First-principles data

* orthorhombic SrAg₂Hg in Cmcm, orthorhombic: GGA-PBE electronic density of states near the Fermi level (within about 0.2 eV) 0.407 states/eV per atom
* tetragonal HfTaC₂ in P4/mmm, tetragonal: r²SCAN electronic density of states near the Fermi level (within about 0.2 eV) 0.250 states/eV per atom, average vF 8.594 10⁵ m/s
* cubic Be₄ReGa in F4̄3m, cubic, [111] axis strained uniaxially by +1%: vdW-DF electronic density of states near the Fermi level (within about 0.2 eV) 0.539 states/eV per atom
* orthorhombic MnFePtNi₅ in Immm, orthorhombic, uniaxial [001] strain of +2%, laterally clamped: r²SCAN electronic density of states near the Fermi level (within about 0.2 eV) 0.457 states/eV per atom, electron spin polarization in an energy window around EF -35.96 %, maximum spin magnetic moment on a single atom 3.617 μ_B
* MoCo3GeSi3 in R3, at 4 GPa: GGA-PBE electronic density of states near the Fermi level (within about 0.2 eV) 0.759 states/eV per atom
* cubic MgAg in Pm3̄m, cubic, at the lattice parameters of YAg: SCAN electronic density of states near the Fermi level (within about 0.2 eV) 0.314 states/eV per atom, average vF 13.32 10⁵ m/s
* orthorhombic In₄N₃As in Amm2, orthorhombic, under biaxial strain of +1% in the (010) plane: DFT-LDA electronic density of states near the Fermi level (within about 0.2 eV) 0.115 states/eV per atom, elastic strain energy 1.916 meV per atom, average in-plane normal stress (+ tensile, − compressive) 1.700 GPa
* hexagonal nickel antimonide in P6₃/mmc, hexagonal, at the lattice parameters of PdSb: GGA-PBE electronic density of states near the Fermi level (within about 0.2 eV) 0.697 states/eV per atom, average vF 5.309 10⁵ m/s, maximum spin magnetic moment on a single atom 0.000 μ_B